{"formula": "the gas-phase dissociation (SiMeCl2)2 → SiMeCl2 + SiMeCl2", "case": "parent molecule: 1,1,2,2-tetrachloro-1,2-dimethyldisilane", "xc": "r²SCAN-D4//ωB97X-D3(BJ)", "remark": "not checked against measurements", "bond dissociation energy at 0 K [eV]": 3.09}
{"formula": "gas-phase dissociation ZnEt2(thf) → ZnEt(thf) + C2H5", "case": "thf: tetrahydrofuran", "xc": "ωB97M-V//ωB97X-D3(BJ)", "remark": "not checked against measurements", "bond dissociation energy at 0 K [eV]": 2.94}
{"formula": "gas-phase dissociation WCp(CO)(NO) → WCp(CO) + NO", "xc": "r²SCAN-D4//ωB97X-D3(BJ)", "remark": "not checked against measurements; a ground state's spin is unsure", "bond dissociation energy at 0 K [eV]": 4.27}
{"formula": "gas-phase dissociation BCl2(OSiMe3) → BCl(OSiMe3) + Cl", "xc": "PBE0-D3(BJ)//ωB97X-D3(BJ)", "remark": "not checked against measurements", "bond dissociation energy at 0 K [eV]": 5.08}
{"formula": "gas-phase dissociation allyl → CH2=C=CH2 + H", "case": "parent molecule: allyl radical", "xc": "CCSD(T)//ωB97X-D3(BJ)", "remark": "not checked against measurements", "bond dissociation energy at 0 K [eV]": 2.40}
{"formula": "gas-phase SnF2Br2 fragmenting into SnFBr2 and atomic fluorine", "xc": "r²SCAN-D4//ωB97X-D3(BJ)", "remark": "not checked against measurements", "bond dissociation energy at 0 K [eV]": 4.48}
{"formula": "gas-phase dissociation IrCp(CO) → IrCp + CO", "xc": "r²SCAN-D4//ωB97X-D3(BJ)", "remark": "not checked against measurements; a ground state's spin is unsure", "bond dissociation energy at 0 K [eV]": 3.31}
{"formula": "the gas-phase dissociation NCl3 → NCl2 + Cl", "xc": "B2GP-PLYP-D3(BJ)//ωB97X-D3(BJ)", "remark": "not checked against measurements", "bond dissociation energy at 0 K [eV]": 1.38}
{"formula": "gas-phase dissociation Zn(OtBu) → Zn + OtBu", "xc": "ωB97M-V//ωB97X-D3(BJ)", "remark": "not checked against measurements", "bond dissociation energy at 0 K [eV]": 1.21}
{"formula": "the gas-phase dissociation CClBr → CCl + Br", "xc": "r²SCAN-D4//ωB97X-D3(BJ)", "remark": "not checked against measurements", "bond dissociation energy at 0 K [eV]": 2.71}
{"formula": "gas-phase dissociation TiF(NMe2) → TiF + NMe2", "xc": "CCSD(T)//ωB97X-D3(BJ)", "remark": "not checked against measurements", "bond dissociation energy at 0 K [eV]": 3.79}
{"formula": "gas-phase dissociation SiH3Et → SiH3 + C2H5", "xc": "PBE0-D3(BJ)//ωB97X-D3(BJ)", "remark": "not checked against measurements", "bond dissociation energy at 0 K [eV]": 3.42}
{"formula": "gas-phase dissociation Ru(NMe2) → Ru + NMe2", "xc": "B2GP-PLYP-D3(BJ)//ωB97X-D3(BJ)", "remark": "not checked against measurements; an atom's spin-orbit lowering may be too small", "bond dissociation energy at 0 K [eV]": 2.30}
{"formula": "gas-phase dissociation W(iPr)Cl5 → W(iPr)Cl4 + Cl", "xc": "PBE0-D3(BJ)//ωB97X-D3(BJ)", "remark": "not checked against measurements", "bond dissociation energy at 0 K [eV]": 1.96}
{"formula": "gas-phase dissociation ZnMeEt → ZnMe + C2H5", "xc": "PBE0-D3(BJ)//ωB97X-D3(BJ)", "remark": "not checked against measurements", "bond dissociation energy at 0 K [eV]": 2.74}
{"formula": "gas-phase NClBr2 fragmenting into NClBr and atomic bromine", "xc": "ωB97M-V//ωB97X-D3(BJ)", "remark": "not checked against measurements", "bond dissociation energy at 0 K [eV]": 1.03}
{"formula": "gas-phase dissociation AsH2(OSiMe3) → AsH2 + OSiMe3", "xc": "B2GP-PLYP-D3(BJ)//ωB97X-D3(BJ)", "remark": "not checked against measurements", "bond dissociation energy at 0 K [eV]": 3.50}
{"formula": "gas-phase atomization of MnH to Mn + H", "xc": "CCSD(T)//ωB97X-D3(BJ)", "remark": "not checked against measurements; a ground state's spin is unsure", "bond dissociation energy at 0 K [eV]": 1.56}
{"formula": "gas-phase dissociation ScCl3(SMe2) → ScCl3 + Me2S", "xc": "PBE0-D3(BJ)//ωB97X-D3(BJ)", "remark": "not checked against measurements", "bond dissociation energy at 0 K [eV]": 1.38}
{"formula": "the gas-phase dissociation MoOCl(NEt2) → MoOCl + NEt2", "xc": "PBE0-D3(BJ)//ωB97X-D3(BJ)", "remark": "not checked against measurements; a ground state's spin is unsure", "bond dissociation energy at 0 K [eV]": 3.30}
{"formula": "gas-phase dissociation Ru(allyl)(CO)2 → Ru(allyl)(CO) + CO", "xc": "ωB97M-V//ωB97X-D3(BJ)", "remark": "not checked against measurements", "bond dissociation energy at 0 K [eV]": 1.90}
{"formula": "the gas-phase dissociation PtO3 → PtO2 + O", "xc": "r²SCAN-D4//ωB97X-D3(BJ)", "remark": "not checked against measurements", "bond dissociation energy at 0 K [eV]": 3.11}
{"formula": "gas-phase GeF(NH2)2 fragmenting into Ge(NH2)2 and atomic fluorine", "xc": "ωB97M-V//ωB97X-D3(BJ)", "remark": "not checked against measurements", "bond dissociation energy at 0 K [eV]": 3.22}
{"formula": "gas-phase CF2Cl fragmenting into CFCl and atomic fluorine", "xc": "r²SCAN-D4//ωB97X-D3(BJ)", "remark": "not checked against measurements", "bond dissociation energy at 0 K [eV]": 4.25}
{"formula": "gas-phase dissociation IrCp(CO)2 → Ir(CO)2 + Cp", "xc": "r²SCAN-D4//ωB97X-D3(BJ)", "remark": "not checked against measurements", "bond dissociation energy at 0 K [eV]": 4.08}
{"formula": "the gas-phase dissociation SiHFBrI → SiFBrI + H", "xc": "PBE0-D3(BJ)//ωB97X-D3(BJ)", "remark": "not checked against measurements", "bond dissociation energy at 0 K [eV]": 3.59}
{"formula": "gas-phase dissociation Co(NMe2)2 → Co(NMe2) + NMe2", "xc": "PBE0-D3(BJ)//ωB97X-D3(BJ)", "remark": "not checked against measurements; a ground state's spin is unsure; an electronic state is unsure", "bond dissociation energy at 0 K [eV]": 2.95}
{"formula": "gas-phase dissociation RuMe(CO)2 → RuMe(CO) + CO", "xc": "PBE0-D3(BJ)//ωB97X-D3(BJ)", "remark": "not checked against measurements", "bond dissociation energy at 0 K [eV]": 1.81}
{"formula": "the gas-phase dissociation GaH2(NEtMe) → GaH2 + NEtMe", "xc": "B2GP-PLYP-D3(BJ)//ωB97X-D3(BJ)", "remark": "not checked against measurements", "bond dissociation energy at 0 K [eV]": 3.49}
{"formula": "gas-phase dissociation SbCl2(NHMe) → SbCl2 + NHMe", "xc": "ωB97M-V//ωB97X-D3(BJ)", "remark": "not checked against measurements", "bond dissociation energy at 0 K [eV]": 2.61}
{"formula": "gas-phase dissociation Mo(NtBu)2F2 → Mo(NtBu)F2 + NtBu", "xc": "r²SCAN-D4//ωB97X-D3(BJ)", "remark": "not checked against measurements", "bond dissociation energy at 0 K [eV]": 4.62}
{"formula": "gas-phase dissociation C4F10 → n-C4F9 + F", "case": "parent molecule: decafluorobutane", "xc": "B2GP-PLYP-D3(BJ)//ωB97X-D3(BJ)", "remark": "not checked against measurements", "bond dissociation energy at 0 K [eV]": 5.17}